Computed values

| crystal | space group | system | method | remark | result |
|---|---|---|---|---|---|
| ordered Cd0.5Hg0.5S | Pmn21 | (110) surface plane, film thickness 14.6 Å | DFT-PBE | - | ionization potential 5.76 eV |
| Na2IrO3 | C2/m | neutral Na vacancy (site 3 of 3), 36-atom cell | DFT (r2SCAN) | - | density of states within about 0.4 eV of the Fermi level 0.330 states/eV per atom; spin polarisation near the Fermi level -59.74 %; net spin moment of the cell 6.999 μB; largest spin moment on one atom 0.530 μB |
| SnBi2Se2Te2 | R3m | freestanding sheet, 1L | DFT (r2SCAN) | doubtful | electron affinity 4.14 eV |
| Nb3W3C5 | Cm | - | DFT-PBEsol | - | energy of formation -0.32 eV per atom |